First-principles data

We ran SevenNet-0+D3(BJ) (machine-learned potential) on the sodium scandium sulfide NaScS2 (R-3m) (-3% [11-20] uniaxial strain) and found that its volume is 19.1 Å³ per atom.
We ran GW (G0W0 from PBE) on RuPt (P4/mmm) (+1.12% shear strain between [001] and [100]) and found that its density of states within about 0.2 eV of the Fermi level is 1.367 states/eV per atom and its mean Fermi velocity is 4.691 10⁵ m/s.
When CePt2Zn3 intermetallic (P6/mmm) (-3% (0001) biaxial strain) is calculated with TASK, the magnetic moment is 0.12 μB per atom.
We ran HSE06 hybrid DFT on cesium hexafluoroaluminate (I4/m) and found that its calculated band gap is 8.39 eV.